Simulation summary

At the r2SCAN+rVV10 level, a gain peak (mostly the O-H stretch of weakly hydrogen-bonded OH bonded to Si; the lower in wavenumber of 2 such) in the infrared difference spectrum (after less before, reacting groups only, field normal to the surface, 20 cm-1 line width) of the step O-H* + BCl3 → O-BCl2* + HCl on α-cristobalite SiO2(101) with 4.9 single silanols per nm² (1.6 nm² cell) (remark: not checked against measurements; the product may have lower forms) shows an IR intensity gained per cell (single-line equivalent at equal height) of 93 km/mol.